Computed values

| crystal | symmetry | theory | remark | γ_surf [J m-2] |
|---|---|---|---|---|
| monoclinic CsHgAlTe₃(001) slab | C2/c | DFT-r2SCAN | - | 0.2 |
| rhombohedral PtBe₄Al(112̄6) slab | R3̄m | DFT-r2SCAN | - | 1.8 |
| rhombohedral BaSbO₃(101̄1) slab | R3̄ | DFT-r2SCAN | - | 0.3 |
| orthorhombic Rb₄Pd₂PoSe₂S(011) slab | Pmm2 | r2SCAN+rVV10 | may be polar | 0.5 |
| tetragonal NaHgAsS₄(123) slab | I4̄ | r2SCAN+rVV10 | - | 0.4 |
| monoclinic Sr₄Ag₂HgCd₃V₆O₂₄(001) slab | C2/c | DFT-r2SCAN | may be polar | 0.8 |
| tetragonal Cd₂TeSe(001) slab | I4̄2d | r2SCAN+rVV10 | - | 0.5 |
| trigonal HgGe₄Te₅(011̄4) slab | P3m1 | r2SCAN+rVV10 | - | 0.4 |